Simulation summary

An O atom (bonded to 2 Ga and 1 Zn; 2.81 Å from the defect) at interstitial H (charge -1; as a hydroxyl; nearest metals Zn at 2.5 Å, Ga at 2.7 Å, Zn at 2.7 Å, In at 2.8 Å and Zn at 2.8 Å) in amorphous InGaZnO4 (a-InGaZnO4) was studied in LAK on r2SCAN geometries (remark: such values missed their lab check; a learned potential made the glass; metals trap two of the electrons, and in HSE06 such forms are almost never as stable as charge +1; includes a lasting rearrangement of the glass), where its ¹⁷O C_Q equals 5.18 MHz.